Ba₃SrS₄ (Cmmm) by PBEsol -> formation energy -2.14 eV per atom
AlCuY (P6̄2m) by r2SCAN -> phonon-limited resistivity at 300 K 25.5 μΩ cm